First-principles data

HSE06 hybrid DFT predicts that oxygen vacancy (V_O) close to the interface between amorphous ZrO₂ and amorphous Al₂O₃ (z = 0.1 Å into a-Al₂O₃ (z = 0 at interface 1), bonding neighbors: 1 Al, 2 Zr) (remark: one site in one model; the defect moves or rebonds away from this site; this method missed its lab check) has an isotropic Zr-91 hyperfine coupling of the atom with the most spin (charge state +1) of -53.0 MHz.
HSE06-D3(BJ)//r2SCAN+rVV10 with a ωB97M-V cluster correction predicts that the etch step (*Si)Ge(OH)3 + H2O(g) → *SiH + Ge(OH)4(g) (H2O breaking the last Ge-Si back bond; once the site has reacted with 2 H2O) on Si0.5Ge0.5(100)-(2×1), with one H on each dimer atom (at the Ge that starts bonded to O at 1.78, O at 1.79, O at 1.80 and Si at 2.39 Å, whose 2.39 Å bond breaks, 1.22 nm² cell) (remark: not checked against measurements; may include the relief of strain in an etched pit; one random arrangement of the alloy) has a reaction energy (from the separated reactants to the separated products) of 0.13 eV, a reaction energy (from the separated reactants to the adsorbed products, before desorption) of -0.36 eV and a desorption energy of the gaseous product of 0.49 eV.
r2SCAN-D4//ωB97X-D3(BJ) gives the reactant complex of the gas-phase ligand exchange Pt(MeCp)(CH3)3 + AlH3 → PtH(CH3)3 + AlH2(MeCp) (singlet) (remark: not checked against measurements) an enthalpy at 298 K relative to the separated reactants of -30.2 kJ/mol.
DFT (PBEsol) gives Va_Ti-mediated Ni_Ti diffusion in C54 TiSi₂ (path: the lowest for long-range travel along one line) (remark: a rival form or path lies close; not checked against measurements) a migration barrier at a hydrostatic volume change of -1.5% of 4.077 eV, a migration barrier at a hydrostatic volume change of +1.5% of 3.804 eV, a migration barrier at -2% biaxial strain in the (001) plane of 4.191 eV, a migration barrier at +2% biaxial strain in the (001) plane of 3.562 eV, a migration barrier at -1% strain under uniaxial stress along [100] of 3.974 eV and a migration barrier at +1% strain under uniaxial stress along [100] of 3.900 eV.
r2SCAN meta-GGA gives polar orthorhombic Hf₀.₅Zr₀.₅O₂ (space group 29) with a cation-site Ge fraction of 6.25% (0 GPa, one Hf₁₅Zr₁₅Ge₂O₆₄ quasirandom supercell, spatially uniform +P to −P switching, tetragonal pathway) (remark: not checked against measurements) a switching barrier of 27.7 meV per formula unit, an energy of the reversed state relative to the start, with the dopants left in place of 9.6 meV per formula unit and a spontaneous polarization (half the charge switched along c) of 42.0 μC/cm².
r2SCAN ΔSCF gives an O atom (neighbours Ga at 1.84 Å (which has 4 O), Zn at 1.99 Å (4 O), Zn at 2.04 Å (4 O); 1.84 Å from the defect) at an O vacancy holding one H (charge +1; as H on metal; the missing O was bonded to 1 In and 2 Zn; nearest metals Zn at 1.8 Å, In at 2.2 Å, Zn at 2.3 Å, In at 2.8 Å and Ga at 3.1 Å) in amorphous InGaZnO₄ cooled from the melt at 270 K/ps (remark: not checked against measurements; a learned potential made the glass; includes a lasting rearrangement of the glass; without the cell's charged background, about 0.2 eV higher per unit of positive charge) a core-level O 1s binding-energy shift (relative to its element's mean in the defect-free film) of 0.03 eV.
B2GP-PLYP-D3(BJ)//ωB97X-D3(BJ) gives the gas-phase reaction e + PtCl → Cl⁺ + Pt + 2e (remark: not checked against measurements; a ground state's spin is unsure) a thermochemical threshold energy at 0 K of 16.14 eV.
r2SCAN meta-GGA predicts that cleavage on the (110) plane of RhAl (Pm-3m) (cut between atomic planes 2.10 Å apart, with Rh and Al outermost on both sides) has a density of broken bonds of 63.9 per nm² and a longitudinal elastic stiffness along the plane's normal of 376 GPa.
RPBE ΔSCF on r2SCAN+rVV10 geometries predicts that a surface Ru atom (bonded to 9 Ru, and to Al and C of the adsorbate; 0.1 Å above the adsorbate-free surface's top heavy atom; one of 2 alike) beside intact adsorbed AlHMe2 on clean Ru(0001) surface (coverage = 0.99/nm2) (remark: its lab check passed, but had no case like this; at best metastable, as a reacted form is lower) has a core-level Ru 3d5/2 binding energy (from the Fermi level, calibrated to one measured line) of 279.69 eV and a core-level Ru 3d5/2 binding-energy shift (relative to the substrate's own line) of -0.30 eV.
HSE06 hybrid DFT predicts that a Ge–vacancy defect pair (Ge_Si–Va_Si) in Si (charge -1, spin 3/2, about C3v symmetry, nucleus: Si with 4 Si at 2.36 to 2.37 Å, 3.94 Å from the atom with the most spin, mean of 3 alike) (remark: the ground state is unsure; the isotropic part lacks core polarization) has a principal ²⁹Si hyperfine value (smallest in size) of -7.42 MHz, a principal ²⁹Si hyperfine value (middle in size) of -7.67 MHz and a principal ²⁹Si hyperfine value (largest in size) of -11.9 MHz.
HSE06 hybrid DFT predicts that Al on Ti's site next to a vacancy of O in rutile TiO2 (P42/mnm) (charge +2, spin 1/2, about C1 symmetry, nucleus: O with 1 Al at 1.92 Å and 2 Ti at 2.18 to 2.20 Å, with the most spin) has a principal ¹⁷O hyperfine value (smallest in size) of 76.4 MHz, a principal ¹⁷O hyperfine value (middle in size) of 77.6 MHz, a principal ¹⁷O hyperfine value (largest in size) of -317 MHz and a core-polarization part of the isotropic ¹⁷O hyperfine coupling of 113 MHz.
rev-vdW-DF2 predicts that an ordered monolayer of the thiol C6HF5S (R-SH → RS* + H*, R = pentafluorophenyl, H* on a surface anion) on bare α-Al₂O₃(0001) slab (coverage 3.41 molecules nm⁻², 2 per surface cell) has a mean number of bonds to the surface of 1.5 per molecule, a bond length from the molecule's F to the surface's Al of 2.08 Å and a mean bond length from the molecule's S to the surface's Al of 2.26 Å.